formula, case, theory, ⁶⁹Ga nuclear quadrupole coupling eQV_zz/h [MHz], Voronoi atomic spin population ρ [electrons]
GaN, "Si replacing Ga complexed with Mn replacing Ga, charge +1, spin 2, about Cs symmetry, nucleus: Ga with 4 N at 1.94 to 1.98 Å, 3.19 Å from the atom with the most spin", DD-PBE0 on HSE06 geometries, 8.69, 0.005